Computed values

* rhombohedral rhodium sesquisulfide [R-3c, #167], temperature: 300: Boltzmann equation in PET-MAD, on a structure that the potential relaxed and DFT didn't share of the lattice thermal conductivity that is tunnelling between modes at 300 K by the Boltzmann equation in a learned potential 1 %, share of the heat-carrying phonons' scattering that is by four-phonon collisions at 300 K by the Boltzmann equation in a learned potential 3 %, free path beyond which half of the heat is carried at 300 K by the Boltzmann equation in a learned potential 88.6 nm
* CsZnSb [P21/c], temperature: 300: Boltzmann equation in PET-MAD, on a structure that the potential relaxed and DFT didn't share of the lattice thermal conductivity that is tunnelling between modes at 300 K by the Boltzmann equation in a learned potential 9 %, share of the heat-carrying phonons' scattering that is by four-phonon collisions at 300 K by the Boltzmann equation in a learned potential 13 %, free path beyond which half of the heat is carried at 300 K by the Boltzmann equation in a learned potential 19.9 nm
* monoclinic Bi2CdCl2S3 [C2/m, #12], temperature: 300: Boltzmann equation in PET-MAD, on a structure that the potential relaxed and DFT didn't share of the lattice thermal conductivity that is tunnelling between modes at 300 K by the Boltzmann equation in a learned potential 27 %, share of the heat-carrying phonons' scattering that is by four-phonon collisions at 300 K by the Boltzmann equation in a learned potential 17 %, free path beyond which half of the heat is carried at 300 K by the Boltzmann equation in a learned potential 4.5 nm
* behierite (tantalum borate), temperature: 300: Boltzmann equation in PET-MAD, on a structure that the potential relaxed and DFT didn't share of the lattice thermal conductivity that is tunnelling between modes at 300 K by the Boltzmann equation in a learned potential 1 %, share of the heat-carrying phonons' scattering that is by four-phonon collisions at 300 K by the Boltzmann equation in a learned potential 3 %, free path beyond which half of the heat is carried at 300 K by the Boltzmann equation in a learned potential 185.7 nm
* orthorhombic Ba3GeTe [Pnma, #62], temperature: 300: Boltzmann equation in PET-MAD, on a structure that the potential relaxed and DFT didn't share of the lattice thermal conductivity that is tunnelling between modes at 300 K by the Boltzmann equation in a learned potential 21 %, share of the heat-carrying phonons' scattering that is by four-phonon collisions at 300 K by the Boltzmann equation in a learned potential 7 %, free path beyond which half of the heat is carried at 300 K by the Boltzmann equation in a learned potential 8.3 nm
* rhombohedral Ca6Cl6I6PbS [R-3, #148], temperature: 300: Boltzmann equation in PET-MAD, on a structure that the potential relaxed and DFT didn't share of the lattice thermal conductivity that is tunnelling between modes at 300 K by the Boltzmann equation in a learned potential 29 %, share of the heat-carrying phonons' scattering that is by four-phonon collisions at 300 K by the Boltzmann equation in a learned potential 8 %, free path beyond which half of the heat is carried at 300 K by the Boltzmann equation in a learned potential 14.5 nm
* trigonal CaHgMgP2 [P3m1, #156], temperature: 300, grain: 50: Boltzmann equation in PET-MAD, on a structure that the potential relaxed and DFT didn't share of the lattice thermal conductivity that is tunnelling between modes at 300 K by the Boltzmann equation in a learned potential 5 %, share of the heat-carrying phonons' scattering that is by four-phonon collisions at 300 K by the Boltzmann equation in a learned potential 9 %, free path beyond which half of the heat is carried at 300 K by the Boltzmann equation in a learned potential 27.8 nm, mean lattice thermal conductivity in grains of 50 nm at 300 K by the Boltzmann equation in a learned potential 1.37 W/(m K)
* Na2Be2O3 [C2/m], temperature: 300: Boltzmann equation in PET-MAD, on a structure that the potential relaxed and DFT didn't share of the lattice thermal conductivity that is tunnelling between modes at 300 K by the Boltzmann equation in a learned potential 4 %, share of the heat-carrying phonons' scattering that is by four-phonon collisions at 300 K by the Boltzmann equation in a learned potential 10 %, free path beyond which half of the heat is carried at 300 K by the Boltzmann equation in a learned potential 9.3 nm
* orthorhombic cadmium selenite [Pnma, #62], temperature: 300: Boltzmann equation in PET-MAD, on a structure that the potential relaxed and DFT didn't share of the lattice thermal conductivity that is tunnelling between modes at 300 K by the Boltzmann equation in a learned potential 8 %, share of the heat-carrying phonons' scattering that is by four-phonon collisions at 300 K by the Boltzmann equation in a learned potential 6 %, free path beyond which half of the heat is carried at 300 K by the Boltzmann equation in a learned potential 17.7 nm
* tetragonal ordered PtSe0.5S0.5 [P-4m2, #115], temperature: 300: Boltzmann equation in PET-MAD, on a structure that the potential relaxed and DFT didn't share of the lattice thermal conductivity that is tunnelling between modes at 300 K by the Boltzmann equation in a learned potential 0.0 %, share of the heat-carrying phonons' scattering that is by four-phonon collisions at 300 K by the Boltzmann equation in a learned potential 7 %, free path beyond which half of the heat is carried at 300 K by the Boltzmann equation in a learned potential 214.2 nm
* tetragonal NaSe2Tl [I-42d, #122], temperature: 300: Boltzmann equation in PET-MAD, on a structure that the potential relaxed and DFT didn't share of the lattice thermal conductivity that is tunnelling between modes at 300 K by the Boltzmann equation in a learned potential 25 %, share of the heat-carrying phonons' scattering that is by four-phonon collisions at 300 K by the Boltzmann equation in a learned potential 30 %, free path beyond which half of the heat is carried at 300 K by the Boltzmann equation in a learned potential 6.2 nm
* orthorhombic PtSeSn [Pca2_1, #29], temperature: 300: Boltzmann equation in PET-MAD, on a structure that the potential relaxed and DFT didn't share of the lattice thermal conductivity that is tunnelling between modes at 300 K by the Boltzmann equation in a learned potential 1 %, share of the heat-carrying phonons' scattering that is by four-phonon collisions at 300 K by the Boltzmann equation in a learned potential 3 %, free path beyond which half of the heat is carried at 300 K by the Boltzmann equation in a learned potential 118.0 nm
* trigonal MgPSY [P3m1, #156], temperature: 300: Boltzmann equation in PET-MAD, on a structure that the potential relaxed and DFT didn't share of the lattice thermal conductivity that is tunnelling between modes at 300 K by the Boltzmann equation in a learned potential 1 %, share of the heat-carrying phonons' scattering that is by four-phonon collisions at 300 K by the Boltzmann equation in a learned potential 4 %, free path beyond which half of the heat is carried at 300 K by the Boltzmann equation in a learned potential 63.0 nm
* MgZn2P2 [P-3m1], temperature: 300: Boltzmann equation in PET-MAD, on a structure that the potential relaxed and DFT didn't share of the lattice thermal conductivity that is tunnelling between modes at 300 K by the Boltzmann equation in a learned potential 7 %, share of the heat-carrying phonons' scattering that is by four-phonon collisions at 300 K by the Boltzmann equation in a learned potential 9 %, free path beyond which half of the heat is carried at 300 K by the Boltzmann equation in a learned potential 14.9 nm
* orthorhombic yttrium orthophosphate [Cmcm, #63], temperature: 300: Boltzmann equation in PET-MAD, on a structure that the potential relaxed and DFT didn't share of the lattice thermal conductivity that is tunnelling between modes at 300 K by the Boltzmann equation in a learned potential 2 %, share of the heat-carrying phonons' scattering that is by four-phonon collisions at 300 K by the Boltzmann equation in a learned potential 8 %, free path beyond which half of the heat is carried at 300 K by the Boltzmann equation in a learned potential 20.4 nm
* tetragonal B2BaS4 [I422, #97], temperature: 300: Boltzmann equation in PET-MAD, on a structure that the potential relaxed and DFT didn't share of the lattice thermal conductivity that is tunnelling between modes at 300 K by the Boltzmann equation in a learned potential 2 %, share of the heat-carrying phonons' scattering that is by four-phonon collisions at 300 K by the Boltzmann equation in a learned potential 7 %, free path beyond which half of the heat is carried at 300 K by the Boltzmann equation in a learned potential 25.2 nm